{"formula": "BaTiS3", "sg": "Amm2", "xc": "DFT (PBE)", "cell length a [Å]": 4.794, "unit cell dimension b [Å]": 6.881, "unit-cell parameter c [Å]": 6.986, "density [g/cm3]": 4.055, "mean nearest-neighbour distance [Å]": 2.519}
{"formula": "Sr2TiPbO6", "sg": "P4/mmm", "xc": "DFT (PBE)", "GH [GPa]": 79.06, "Hill Young's modulus EH [GPa]": 196.2, "C11 [GPa]": 247.2, "C12 [GPa]": 66.69, "C13 [GPa]": 64.33}